Computed values

We ran r²SCAN, from the Fermi surface on Hf2ZrN in Immm, orthorhombic and found that its average plasma frequency is 3.49 eV.
We ran HSE06 with spin-orbit coupling where it matters, at 300 K on Ca2LaRuO6 in Pc, monoclinic (remark: without spin-orbit coupling) and found that its HSE06 density-of-states hole mass mdh is 4.61 mₑ.
We ran r²SCAN on Sr3Ni2Cu4P6 in Immm, orthorhombic and found that its density ρ is 5.42 g/cm³, its decomposition energy (negative if stable) is 41 meV atom⁻¹, its cohesive energy of the solid is 4.08 eV/atom and its DOS(EF) is 0.37 per eV per atom.
When an Y3InN2(10-11) slab in P63/mmc, hexagonal is calculated with r²SCAN, the specific surface energy is 1.25 J/m2.
When BaIn2P2 in P21/m, monoclinic is calculated with Boltzmann equation in r²SCAN, the fractional contribution of intermode tunnelling to κph at T = 300 K from the phonon Boltzmann equation in r2SCAN is 4.55 %, the maximum-to-minimum directional phonon thermal conductivity ratio at 300 K from the r²SCAN functional is 2.97, the r2SCAN phonon thermal conductivity κph in the direction of poorest heat conduction at 300 K is 1.49 W m-1 K-1, the average frequency-normalised phonon broadening at 300 K at the r2SCAN level is 1.1 % and the BTE-calculated mean phonon thermal conductivity κph at 300 K using the r²SCAN functional is 2.80 W m-1 K-1.
We ran HSE on enargite-type copper thiophosphate (temperature: 300) and found that its average lattice thermal conductivity without isotope scattering at 300 K from the Boltzmann transport equation using HSE06 is 3.45 W m-1 K-1, its relative contribution of four-phonon processes to the scattering of heat-carrying modes at 300 K, from the Boltzmann transport equation with HSE06 is 16.1 % and its phonon MFP at 50% of cumulative κL at 300 K from the HSE06 Boltzmann transport equation is 111.7 nm.
When NiTiO3 (nickel titanate) in R-3, rhombohedral (temperature: 300) is calculated with Boltzmann equation in PET-OMat, on a structure that the potential relaxed and DFT didn't, the relative weight of the Wigner coherence term in κ_lat at 300 K (BTE with an ML interatomic potential) is 5.33 %, the τ_4ph⁻¹/τ_tot⁻¹ for heat-carrying phonons at T = 300 K (machine-learned potential, Boltzmann equation) is 4.4 %, the phonon mean free path at 50% cumulative lattice thermal conductivity at 300 K (BTE, machine-learning potential) is 46.0 nm, the MLIP lattice thermal conductivity in the a direction at 300 K from the phonon BTE is 9.03 W m-1 K-1, the lattice thermal conductivity κb at 300 K from BTE calculations with an ML potential is 9.03 W m-1 K-1 and the MLIP-based BTE lattice thermal conductivity along c at 300 K is 9.89 W m-1 K-1.
When Mo2SeS3 in P21/m, monoclinic (temperature: 300, mass of: Se, mass: 32.1) is calculated with Boltzmann equation in r²SCAN+rVV10, with Se's mass set to 32.1, the directionally averaged κL at 300 K from the r2SCAN phonon BTE with one element's mass altered is 58.55 W m-1 K-1, the maximum directional κL at 300 K from the r2SCAN phonon Boltzmann transport equation with one element's mass modified is 92.21 W m-1 K-1, the smallest principal component of the lattice thermal conductivity tensor at 300 K from the Boltzmann transport equation with r²SCAN and a modified mass for one element is 3.09 W m-1 K-1, the ratio of κph along the most conductive direction to that along the least conductive at 300 K with one element assigned a different mass (Boltzmann transport, r²SCAN meta-GGA) is 29.84, the isotopically pure average lattice thermal conductivity at 300 K (r2SCAN, BTE, one element's mass changed) is 69.90 W m-1 K-1 and the mean phonon Γ/ω at 300 K (r2SCAN BTE, atomic mass of one species altered) is 0.19 %.